Simulation summary

| Compound | Symmetry | Theory | Enthalpy of mixing ΔH_mix from the P63/m end members Sr₃AlN₃ and Sr₃InN₃ [meV per atom] |
|---|---|---|---|
| ordered Sr₃Al₀.₅In₀.₅N₃ | P6̄ | PW91 | 6.082 |